Simulation summary

Hf₃O₈Ti in Cmmm
functional: MACE-MPA-0 (machine-learned potential)
volume per atom: 10.5 Å3/atom

AsNb₂P₃Ta₂ in Pmm2, +2.4% strain along [100], no Poisson relaxation
functional: r2SCAN+rVV10
remark: doubtful: the k-mesh, or the interpolation on it, may be too coarse
density of states within about 0.2 eV of the Fermi energy: 0.111 states/eV per atom

Mo₄Ta₃Ti in Cmm2, biaxially strained by -0.5% in the (010) plane
functional: EAM (force field)
volume per atom: 16.5 Å3/atom

GeSi₃ in R3m, under 4 GPa pressure
functional: Tersoff (force field)
minimum optical phonon frequency ω_min at the Γ point (imaginary modes negative): 143.4 cm-1

PtRu in P4/mmm
functional: LDA
density of states within about 0.2 eV of the Fermi energy: 1.295 states/eV per atom
average electron speed at the Fermi level: 4.987 10⁵ m/s

HgS₆Zn₅ in P3m1, using the Cd₅HgS₆ cell parameters
functional: r²SCAN
orientationally averaged effective hole mass (harmonic average): 0.485 mₑ

K₂O₆TaV in Amm2, biaxially strained by -0.75% in the (001) plane
functional: HSE06
calculated direct band gap: 3.821 eV

GeSi₃Ti₂ in C2, +1.5% shear, axes [100] and [010]
functional: LDA
calculated bandgap: 0.00 eV